Computed values

a cluster of 3 Ir atoms on pristine, unpassivated wurtzite ZnO(10-10) (lowest heaped or upright form) was studied in r2SCAN+rVV10, where its shortest Ir-Ir distance within the cluster equals 2.35 Å, its shortest distance to a surface O atom equals 2.02 Å, its net Bader charge on the cluster equals 0.13 e, its net Hirshfeld spin moment on the cluster equals 2.7 μB and its adhesion energy against the free cluster frozen in this shape (positive if bound) equals 5.14 eV.
an adsorbed iridium cluster of 2 atoms on clean NiAl(110) (lowest heaped or upright form) was studied in r2SCAN+rVV10, where its shortest Ir-Ir distance within the cluster equals 2.28 Å, its shortest distance to a surface Ni atom equals 2.34 Å, its net Bader charge on the cluster equals -1.44 e, its net Hirshfeld spin moment on the cluster equals 1.8 μB and its adhesion energy against the free cluster frozen in this shape (positive if bound) equals 5.18 eV.
a 3-atom iridium nucleus on clean TiN(111) (Ti-terminated) (lowest flat-lying form) was studied in DFT-PBEsol (remark: includes a change of the slab's own moment; the slab's magnetism may be an artefact), where its shortest Ir-Ir distance within the cluster equals 2.81 Å, its shortest distance to a surface Ti atom equals 2.37 Å, its net Bader charge on the cluster equals -3.20 e, its net Hirshfeld spin moment on the cluster equals 0.0 μB and its adhesion energy against the free cluster frozen in this shape (positive if bound) equals 20.11 eV.
Within r2SCAN+rVV10, 2-atom Ir nanocluster on ML h-BN (lowest flat-lying form) is found to have a shortest Ir-Ir distance within the cluster of 2.31 Å, a shortest distance to a surface N atom of 2.15 Å, a net Bader charge on the cluster of -0.06 e, a net Hirshfeld spin moment on the cluster of 1.9 μB and an adhesion energy against the free cluster frozen in this shape (positive if bound) of 0.93 eV.